- Np<sub>2</sub>MgCs<sub>2</sub>Se<sub>6</sub> (space group C2/m, #12): r2SCAN+rVV10 d<sub>NN</sub>(Mg–Se) 2.81 Å, d<sub>NN</sub>(Np–Se) 2.83 Å, d<sub>NN</sub>(Cs–Se) 3.58 Å